Relaxed structures from a DFT study of the reaction O-H* + O-Y(C5H5)2* → (O)2Y(C5H5)* + CpH (later ligand exchange; following O-H* + YCp3 → O-Y(C5H5)2* + CpH; the grafted Y is bonded to one O and one OH of the surface) on hydroxylated bixbyite Y2O3(111), with 3.1 bridging OH per nm²

They can include metastable forms and reference structures, such as a clean host or a free molecule. Learned potentials proposed many of the starting structures, and made any amorphous part.

A slab (C5H15O78Y49), relaxed in r2SCAN+rVV10 with the first 49 atoms held:
147
Lattice="14.9658 0 0 -7.4829 12.9608 0 0 0 27.5" pbc="T T F"
H -1.825 3.313 6.002
H 5.525 9.718 6.001
H -3.696 12.884 6
H 0.259 6.599 6.153
H -1.896 9.438 6.152
H 1.63 9.884 6.155
O -1.912 3.443 6.949
O 5.454 9.577 6.948
O -3.539 12.894 6.947
O 0.044 6.606 7.089
O -1.782 9.615 7.089
O 1.737 9.692 7.09
O 3.625 6.319 7.573
O -3.821 6.657 7.573
O 0.195 12.936 7.573
O 10.947 0.073 7.771
O 9.253 3.141 7.771
O 2.074 3.438 7.77
O 5.58 3.372 7.772
O 7.615 6.438 7.772
O 9.425 9.44 7.77
Y -1.958 5.545 8.085
Y 3.656 8.487 8.086
Y -1.699 11.879 8.085
Y 3.739 2.058 8.239
Y 7.326 2.067 8.162
Y 11.31 2.204 8.24
Y 9.509 5.306 8.162
Y 5.612 5.577 8.162
Y 7.398 8.688 8.24
Y 1.765 5.472 8.426
Y -0.001 8.637 8.361
Y -3.624 8.691 8.426
Y 1.857 11.748 8.427
Y 0.221 2.395 8.503
Y -5.519 11.567 8.505
Y 5.295 11.95 8.504
O 1.839 0.818 8.775
O 13.335 1.179 8.775
O 7.274 10.954 8.776
O 5.481 0.798 9.087
O 11.531 4.343 9.086
O -0.263 4.528 9.118
O 5.435 7.81 9.087
O 3.69 10.464 9.118
O -3.429 10.92 9.118
O -1.657 7.545 9.301
O 1.773 7.75 9.302
O -0.12 10.617 9.302
O 7.558 2.321 10.315
O 5.691 5.246 10.321
O 9.171 5.408 10.316
O 11.005 1.915 10.47
O 3.634 2.453 10.494
O 7.801 8.59 10.496
O 2.067 5.17 10.637
O 1.983 12.139 10.649
O 0.226 2.147 10.719
O -4.022 8.583 10.657
O -5.724 11.678 10.734
O 5.503 12.077 10.726
Y 2.088 0.944 11.129
Y 13.095 1.33 11.074
Y 7.264 10.688 11.138
Y 5.599 1.348 11.193
Y 10.963 4.175 11.174
Y 5.871 7.439 11.185
Y 0.005 4.345 11.279
Y -3.73 10.786 11.328
Y 3.735 10.797 11.324
Y 7.465 4.322 11.37
Y 9.11 1.203 11.492
Y 3.962 4.449 11.531
Y 1.891 7.3 11.535
Y 9.366 7.293 11.518
Y 0.218 10.92 11.548
Y -2.081 7.655 11.562
O 12.918 3.471 11.912
O -0.182 6.514 11.899
O 1.977 9.515 11.932
O -1.751 9.867 11.938
O 4.02 0.02 12.009
O 5.508 9.475 12.016
O 7.166 0.046 12.186
O 3.983 6.731 12.188
O 11.342 6.14 12.258
O 5.757 3.242 12.415
O 9.251 3.386 12.394
O 7.413 6.342 12.409
O 13.167 0.867 13.332
O 1.621 1.095 13.359
O 0.24 4.102 13.402
O 7.615 11.054 13.393
O -4.052 10.649 13.524
O 3.766 11.159 13.52
O 9.495 0.821 13.595
O 9.545 7.824 13.636
O 3.398 4.386 13.671
O 1.71 7.43 13.899
O -1.82 7.717 13.91
O 0.184 10.628 13.867
Y 13.18 3.058 14.058
Y -0.088 6.176 14.192
Y 2.19 9.679 14.171
Y 5.658 9.922 14.219
Y -1.991 9.982 14.177
Y -3.889 12.921 14.219
Y -0.016 0.121 14.422
Y 3.767 6.516 14.381
Y 0.05 12.892 14.428
Y 9.316 3.046 14.541
Y -3.718 6.575 14.475
Y 11.289 0.148 14.577
Y 1.843 3.127 14.598
Y 5.414 3.337 14.573
Y 7.682 6.58 14.561
Y 9.179 9.764 14.576
O 7.308 2.181 14.927
O 9.437 5.258 14.948
O 5.754 5.517 14.927
O 4.047 8.634 14.877
O -1.973 12.119 14.873
O 11.327 2.341 15.025
O 3.773 1.986 15.07
O 7.297 8.682 15.061
O -1.855 5.043 15.239
O -0.194 2.244 15.529
O 5.7 11.933 15.587
O -5.692 11.998 15.594
O -3.863 8.746 15.703
O 2.019 11.953 15.693
O 1.11 4.943 15.852
H 5.775 11.767 16.53
H -5.536 12.182 16.525
H -3.701 8.779 16.65
H 1.959 11.809 16.641
Y -0.55 4.08 16.799
H 11.651 4.146 18.67
C -2.259 4.134 18.9
C -1.426 5.268 19.048
H -1.741 6.3 18.979
H 13.156 1.96 19.054
C -1.464 2.984 19.095
C -0.117 4.818 19.339
C -0.14 3.404 19.364
H 0.747 5.442 19.518
H 0.702 2.761 19.577

A slab (C5H15O78Y49), relaxed in r2SCAN+rVV10 with the first 49 atoms held:
147
Lattice="14.9658 0 0 -7.4829 12.9608 0 0 0 27.5" pbc="T T F"
H -1.825 3.313 6.002
H 5.525 9.718 6.001
H -3.696 12.884 6
H 0.259 6.599 6.153
H -1.896 9.438 6.152
H 1.63 9.884 6.155
O -1.912 3.443 6.949
O 5.454 9.578 6.948
O -3.539 12.894 6.947
O 0.044 6.606 7.089
O -1.782 9.615 7.089
O 1.737 9.692 7.09
O 3.625 6.319 7.573
O -3.821 6.657 7.573
O 0.195 12.936 7.573
O 10.947 0.073 7.771
O 9.253 3.142 7.771
O 2.074 3.438 7.77
O 5.58 3.372 7.772
O 7.615 6.438 7.772
O 9.425 9.44 7.77
Y -1.958 5.546 8.085
Y 3.656 8.487 8.086
Y -1.699 11.879 8.085
Y 3.739 2.058 8.239
Y 7.326 2.067 8.162
Y 11.31 2.204 8.24
Y 9.509 5.306 8.162
Y 5.612 5.577 8.162
Y 7.398 8.688 8.24
Y 1.765 5.472 8.426
Y -0.001 8.637 8.362
Y -3.624 8.691 8.426
Y 1.857 11.748 8.427
Y 0.221 2.395 8.503
Y -5.519 11.567 8.505
Y 5.295 11.95 8.504
O 1.839 0.818 8.775
O 13.334 1.179 8.775
O 7.274 10.954 8.776
O 5.481 0.798 9.087
O 11.531 4.343 9.086
O -0.264 4.528 9.118
O 5.435 7.81 9.087
O 3.69 10.464 9.118
O -3.429 10.92 9.118
O -1.657 7.545 9.301
O 1.773 7.75 9.302
O -0.12 10.617 9.302
O 7.583 2.312 10.319
O 5.703 5.228 10.318
O 9.164 5.39 10.313
O 11.008 1.938 10.47
O 3.645 2.439 10.48
O 7.777 8.58 10.484
O 2.055 5.16 10.637
O -4.041 8.606 10.643
O 0.236 2.155 10.723
O -5.745 11.682 10.744
O 5.497 12.067 10.727
O 2.002 12.15 10.662
Y 2.098 0.948 11.126
Y 13.089 1.353 11.07
Y 7.247 10.663 11.13
Y 5.615 1.335 11.194
Y 10.983 4.204 11.181
Y 5.838 7.402 11.194
Y 0.022 4.333 11.3
Y -3.748 10.792 11.326
Y 3.739 10.771 11.312
Y 7.482 4.308 11.387
Y 9.138 1.227 11.507
Y 3.964 4.427 11.516
Y 1.88 7.29 11.538
Y 9.341 7.297 11.495
Y -2.103 7.688 11.537
Y 0.226 10.934 11.542
O 12.943 3.499 11.937
O -0.221 6.494 11.908
O 1.971 9.516 11.913
O -1.758 9.911 11.913
O 4.028 0.018 12.011
O 5.493 9.431 12.028
O 7.213 0.071 12.209
O 11.312 6.198 12.186
O 3.941 6.685 12.202
O 5.778 3.214 12.412
O 9.293 3.404 12.449
O 7.39 6.322 12.404
O 13.127 0.901 13.244
O 1.643 1.111 13.352
O 7.555 10.969 13.393
O 0.27 4.131 13.509
O -4.066 10.655 13.53
O 3.806 11.063 13.531
O 9.574 0.916 13.631
O 3.397 4.255 13.614
O 9.471 7.83 13.597
O 0.19 10.646 13.847
O 1.63 7.461 13.85
O -1.836 7.806 13.863
Y -1.683 3.172 14.11
Y -0.209 6.243 14.152
Y 2.169 9.636 14.161
Y 5.631 9.813 14.233
Y -1.991 10.023 14.152
Y -3.9 12.91 14.226
Y 14.895 0.039 14.317
Y 3.631 6.402 14.436
Y -3.742 6.584 14.422
Y 0.087 12.897 14.432
Y 11.362 0.041 14.487
Y 1.874 3.038 14.636
Y 9.387 3.017 14.606
Y 5.421 3.316 14.562
Y 7.646 6.542 14.557
Y 9.159 9.732 14.585
O -2.094 5.167 14.824
O 7.389 2.226 14.943
O 9.412 5.229 14.945
O 5.697 5.479 14.921
O 4.004 8.543 14.877
O -1.946 12.167 14.855
O 3.78 1.961 15.128
O 7.279 8.637 15.097
O -0.218 2.044 15.528
O 11.593 2.148 15.464
O -5.71 11.985 15.542
O 2.024 11.905 15.633
O 1.802 5.233 15.689
O -3.902 8.736 15.693
O 5.697 12.479 15.745
H -5.663 12.183 16.481
H 1.706 5.344 16.639
H -3.757 8.751 16.643
H 2.036 11.791 16.587
Y 13.161 1.376 16.864
H -0.505 3.421 19.148
H 11.777 3.388 19.124
C -1.13 2.541 19.193
C 12.423 2.523 19.184
C 13.156 0.361 19.348
H 10.978 0.834 19.318
H 0.355 0.886 19.347
C -0.677 1.204 19.293
C 12.003 1.176 19.28
H 5.685 12.244 19.434

A slab (C5H15O78Y49), relaxed in r2SCAN+rVV10 with the first 49 atoms held:
147
Lattice="14.9658 0 0 -7.4829 12.9608 0 0 0 27.5" pbc="T T F"
H -1.825 3.313 6.002
H 5.525 9.718 6.001
H -3.696 12.884 6
H 0.259 6.599 6.153
H -1.896 9.438 6.152
H 1.63 9.884 6.155
O -1.912 3.443 6.949
O 5.454 9.578 6.948
O -3.539 12.895 6.947
O 0.044 6.606 7.089
O -1.782 9.615 7.089
O 1.737 9.692 7.09
O 3.625 6.319 7.573
O -3.821 6.657 7.573
O 0.195 12.936 7.573
O 10.947 0.073 7.771
O 9.253 3.142 7.771
O 2.075 3.438 7.77
O 5.58 3.372 7.772
O 7.615 6.438 7.772
O 9.425 9.44 7.77
Y -1.958 5.546 8.085
Y 3.656 8.487 8.086
Y -1.699 11.879 8.085
Y 3.739 2.058 8.239
Y 7.326 2.067 8.162
Y 11.31 2.204 8.24
Y 9.509 5.306 8.162
Y 5.612 5.577 8.163
Y 7.398 8.689 8.24
Y 1.765 5.472 8.427
Y -0.001 8.637 8.362
Y -3.624 8.691 8.426
Y 1.857 11.748 8.427
Y 0.221 2.395 8.503
Y -5.519 11.567 8.505
Y 5.295 11.95 8.504
O 1.839 0.818 8.775
O 13.335 1.179 8.775
O 7.274 10.954 8.776
O 5.481 0.798 9.087
O 11.531 4.343 9.086
O -0.263 4.528 9.118
O 5.435 7.81 9.087
O 3.69 10.464 9.118
O -3.429 10.92 9.118
O -1.657 7.545 9.301
O 1.773 7.75 9.302
O -0.12 10.617 9.302
O 7.582 2.312 10.32
O 5.703 5.228 10.319
O 9.163 5.39 10.313
O 11.008 1.938 10.47
O 3.646 2.44 10.481
O 7.776 8.58 10.484
O 2.055 5.16 10.637
O -4.041 8.605 10.643
O 0.237 2.155 10.724
O -5.745 11.682 10.743
O 5.497 12.067 10.727
O 2.002 12.151 10.662
Y 2.098 0.948 11.125
Y 13.09 1.353 11.07
Y 7.247 10.662 11.13
Y 5.615 1.336 11.194
Y 10.984 4.203 11.181
Y 5.838 7.403 11.193
Y 0.023 4.334 11.301
Y -3.748 10.792 11.326
Y 3.74 10.771 11.312
Y 7.481 4.309 11.387
Y 9.139 1.227 11.508
Y 3.964 4.427 11.517
Y 1.879 7.291 11.538
Y 9.341 7.297 11.494
Y -2.103 7.688 11.538
Y 0.226 10.935 11.542
O 12.942 3.498 11.937
O -0.22 6.493 11.909
O 1.97 9.517 11.913
O -1.758 9.911 11.913
O 4.028 0.019 12.011
O 5.493 9.432 12.028
O 7.214 0.071 12.209
O 11.313 6.197 12.186
O 3.941 6.684 12.202
O 5.778 3.214 12.413
O 9.293 3.404 12.45
O 7.389 6.322 12.405
O 13.127 0.9 13.243
O 1.643 1.111 13.351
O 7.556 10.968 13.392
O 0.27 4.129 13.508
O -4.066 10.655 13.531
O 3.806 11.063 13.531
O 9.573 0.915 13.632
O 3.395 4.255 13.616
O 9.472 7.83 13.597
O 1.631 7.462 13.85
O 0.189 10.647 13.847
O -1.836 7.806 13.864
Y -1.683 3.172 14.109
Y -0.206 6.241 14.154
Y 2.169 9.637 14.161
Y 5.631 9.813 14.234
Y -1.989 10.023 14.151
Y -3.899 12.909 14.227
Y 14.896 0.037 14.314
Y 3.629 6.402 14.436
Y -3.742 6.585 14.422
Y 0.087 12.897 14.432
Y 11.362 0.042 14.486
Y 1.871 3.035 14.636
Y 9.387 3.017 14.606
Y 5.42 3.315 14.563
Y 7.645 6.541 14.558
Y 9.16 9.731 14.584
O -2.093 5.166 14.824
O 7.388 2.226 14.942
O 9.411 5.228 14.945
O 5.696 5.479 14.923
O 4.004 8.544 14.878
O -1.946 12.168 14.855
O 3.779 1.96 15.128
O 7.279 8.636 15.097
O -0.216 2.042 15.526
O 11.595 2.145 15.465
O -5.71 11.985 15.541
O 2.024 11.905 15.634
O 1.792 5.237 15.686
O -3.904 8.733 15.694
O 5.699 12.475 15.744
H -5.667 12.185 16.481
H 1.696 5.35 16.636
H -3.757 8.751 16.644
H 2.036 11.79 16.588
Y 13.166 1.373 16.863
H 11.806 3.418 19.102
H -0.476 3.457 19.09
C -1.099 2.576 19.161
C 12.454 2.556 19.171
H 0.392 0.927 19.322
C -0.642 1.242 19.278
C 12.038 1.21 19.294
C 13.193 0.397 19.362
H 11.014 0.866 19.351
H 5.726 12.283 19.466

A slab (C5H15O78Y49), relaxed in r2SCAN+rVV10 with the first 49 atoms held:
147
Lattice="14.9658 0 0 -7.4829 12.9608 0 0 0 27.5" pbc="T T F"
H -1.825 3.313 6.002
H 5.525 9.718 6.001
H -3.696 12.884 6
H 0.259 6.599 6.153
H -1.896 9.438 6.152
H 1.63 9.884 6.155
O -1.912 3.443 6.949
O 5.454 9.577 6.948
O -3.539 12.894 6.947
O 0.044 6.606 7.089
O -1.782 9.615 7.089
O 1.737 9.692 7.09
O 3.625 6.319 7.573
O -3.821 6.657 7.573
O 0.195 12.936 7.573
O 10.947 0.073 7.771
O 9.253 3.141 7.771
O 2.074 3.438 7.77
O 5.58 3.372 7.772
O 7.615 6.438 7.772
O 9.425 9.44 7.77
Y -1.958 5.545 8.085
Y 3.656 8.487 8.086
Y -1.699 11.879 8.085
Y 3.739 2.058 8.239
Y 7.326 2.067 8.162
Y 11.31 2.204 8.24
Y 9.509 5.306 8.162
Y 5.612 5.577 8.162
Y 7.398 8.688 8.24
Y 1.765 5.472 8.426
Y -0.001 8.637 8.361
Y -3.624 8.691 8.426
Y 1.857 11.748 8.427
Y 0.221 2.395 8.503
Y -5.519 11.567 8.505
Y 5.295 11.95 8.504
O 1.839 0.818 8.775
O 13.335 1.179 8.775
O 7.274 10.954 8.776
O 5.481 0.798 9.087
O 11.531 4.343 9.086
O -0.263 4.528 9.118
O 5.435 7.81 9.087
O 3.69 10.464 9.118
O -3.429 10.92 9.118
O -1.657 7.545 9.301
O 1.773 7.75 9.302
O -0.12 10.617 9.302
O 7.558 2.321 10.315
O 5.691 5.246 10.321
O 9.171 5.408 10.316
O 11.005 1.915 10.47
O 3.634 2.452 10.494
O 7.801 8.59 10.496
O 2.067 5.171 10.637
O 1.983 12.139 10.649
O 0.225 2.147 10.719
O -4.022 8.584 10.656
O -5.725 11.678 10.734
O 5.503 12.077 10.726
Y 2.088 0.944 11.13
Y 13.094 1.33 11.074
Y 7.264 10.688 11.139
Y 5.599 1.348 11.193
Y 10.963 4.176 11.173
Y 5.87 7.439 11.185
Y 0.004 4.346 11.279
Y -3.73 10.786 11.328
Y 3.735 10.797 11.324
Y 7.465 4.322 11.369
Y 9.11 1.203 11.492
Y 3.962 4.448 11.531
Y 1.891 7.299 11.535
Y 9.365 7.293 11.517
Y 0.218 10.92 11.548
Y -2.081 7.656 11.562
O 12.917 3.472 11.911
O -0.183 6.514 11.898
O 1.978 9.516 11.932
O -1.751 9.868 11.937
O 4.019 0.02 12.01
O 5.508 9.475 12.016
O 7.166 0.046 12.186
O 3.983 6.731 12.188
O 11.342 6.141 12.257
O 5.757 3.242 12.415
O 9.25 3.387 12.394
O 7.413 6.341 12.409
O 13.167 0.867 13.332
O 1.621 1.095 13.36
O 0.241 4.101 13.402
O 7.615 11.054 13.393
O -4.052 10.648 13.525
O 3.766 11.159 13.52
O 9.495 0.822 13.594
O 9.544 7.824 13.635
O 3.398 4.386 13.671
O 1.71 7.431 13.898
O -1.82 7.718 13.91
O 0.185 10.628 13.867
Y 13.18 3.057 14.058
Y -0.089 6.177 14.191
Y 2.19 9.678 14.17
Y 5.658 9.922 14.219
Y -1.989 9.983 14.176
Y -3.889 12.921 14.22
Y -0.016 0.121 14.422
Y 3.768 6.516 14.381
Y 0.051 12.893 14.428
Y 9.316 3.047 14.541
Y -3.718 6.575 14.475
Y 11.288 0.149 14.577
Y 1.842 3.128 14.599
Y 5.414 3.338 14.573
Y 7.682 6.58 14.56
Y 9.179 9.764 14.576
O 7.308 2.182 14.928
O 9.437 5.259 14.948
O 5.754 5.517 14.927
O 4.047 8.634 14.877
O -1.973 12.12 14.873
O 11.328 2.342 15.024
O 3.773 1.986 15.071
O 7.296 8.682 15.06
O -1.857 5.044 15.235
O -0.196 2.245 15.531
O 5.699 11.933 15.587
O -5.692 11.998 15.594
O -3.868 8.742 15.704
O 2.017 11.958 15.693
O 1.107 4.945 15.852
H 5.773 11.769 16.531
H -5.535 12.18 16.525
H 1.956 11.815 16.641
H -3.707 8.772 16.651
Y -0.554 4.085 16.8
H 11.616 4.209 18.615
C -2.298 4.202 18.866
H -1.779 6.369 18.887
C -1.467 5.339 18.996
H 13.108 2.033 19.092
C -1.51 3.057 19.109
C -0.165 4.896 19.324
C -0.19 3.484 19.389
H 0.697 5.524 19.499
H 0.646 2.847 19.641
